Computed values

## Cu<sub>4</sub>PdSr<sub>2</sub>Sb<sub>3</sub> (C222), As<sub>Sb</sub> (4-fold site), substitution level 1/9
hybrid DFT (HSE06) results
ΔE<sub>sub</sub>: 0.1 eV

## TiInTlF<sub>6</sub> (Cm), neutral V<sub>F</sub> (site 3 of 4), 36-atom host supercell
DFT (r2SCAN) results
average nearest-neighbor outward relaxation at the defect site: 0.183 Å
maximum host-atom displacement: 2.122 Å

## Zn<sub>2</sub>IrSr (R-3m), (11-20) surface, 8.6 Å thick film
DFT (r2SCAN) results
density of states within about 0.2 eV of the Fermi energy: 0.375 states/eV per atom

## Zn<sub>2</sub>SeTe (I-42d), (110) surface, 6.2 Å thick film
SOGGA results
valence band maximum below the vacuum level: 5.4 eV

## InGa7AsP7 (Pmm2), close pair
DFT-PBEsol results
remark: doubtful: the cells may differ in a second way, such as a distortion that only some of them made, so their differences needn't come from the stated change
E(pair) − E(isolated defects): -0.001 eV

## Sc2Co3In (P63/mmc)
SOGGA results
volume: 15 Å^3/atom

## InNiCoHf (F-43m)
AM05 results
remark: doubtful: it includes the strain energy of another functional's geometry
formation enthalpy: -0.3 eV/atom

## V<sub>4</sub>N<sub>3</sub>, (100) thin film, approx. thickness 8 Å, Fe instead of the outermost V
DFT (r2SCAN) results
remark: doubtful
density of states within about 0.2 eV of the Fermi energy: 0.532 states/eV per atom
spin polarization near the Fermi level: -51.52 %
highest spin moment of any atom: 3.246 μ_B

## PtIr<sub>2</sub>Co<sub>3</sub>Ti<sub>2</sub> (C2/m)
optB88-vdW results
density of states within about 0.4 eV of the Fermi energy: 1.083 states/eV per atom
ΔH<sub>mix</sub> relative to Ti<sub>2</sub>Co<sub>3</sub>Ir<sub>3</sub> (R-3m) and Ti<sub>2</sub>Co<sub>3</sub>Pt<sub>3</sub> (R-3m): -1.045 meV/atom

## AgTlO2 (R-3m), (11-20) surface, 5.1 Å film
MGGAC results
valence band maximum below the vacuum level: 5.4 eV

## AgBSe2 (I-42d), (110) surface, 4.0 Å film
vdW-DF-C09 results
valence band maximum below the vacuum level: 6.0 eV

## Ag<sub>2</sub>MgAsS<sub>4</sub> (I-4), neutral V<sub>Mg</sub>, 32-atom cell, μ<sub>i</sub> = μ<sub>i</sub>(pure element)
hybrid DFT (HSE06) results
remark: doubtful: it includes the strain energy of another functional's geometry
formation energy: 2.1 eV

## CuInTe<sub>2</sub> (copper indium telluride) (I-42d), Br<sub>Te</sub>, substitution level 1/16
DFT-PBEsol results
theoretical E<sub>LUMO</sub> − E<sub>HOMO</sub>: 0.000 eV

## pseudobrookite magnesium dititanate, W<sub>Mg</sub>, substitution level 1/6
DFT (r2SCAN) results
remark: doubtful: differences from other cells or methods may come from unequal k-meshes, smearings or other settings
highest spin moment of any atom: 0.914 μ_B

## Al<sub>2</sub>In<sub>2</sub>NP<sub>3</sub> (P3m1), neutral N<sub>P</sub> (next to 4 Al), 32-atom host supercell
DFT (r2SCAN) results
average nearest-neighbor outward relaxation at the defect site: -0.317 Å
maximum host-atom displacement: 0.370 Å

## Al<sub>4</sub>GaP<sub>2</sub>As<sub>3</sub> (Imm2), (100) surface, 4.0 Å thick film
DFT (r2SCAN) results
E<sub>vac</sub> − E<sub>CBM</sub>: 3.6 eV